Computed values

[r²SCAN] initially clean Cu(111) surface with O at a coverage of 6.1 × 10¹⁴ cm⁻², recoil ejection of O from the surface, momentum imparted along the outward normal to the topmost atom, O, held to the surface by 3 O-Cu bonds, 0.66 nm² surface cell at 0 K: pre-kick mean O-Cu bond length to the surface = 1.87 Å, Bader charge on the kicked O atom before the kick = -0.93 e, average QTAIM charge of the Cu atoms directly bonded to it before the impulse = 0.28 e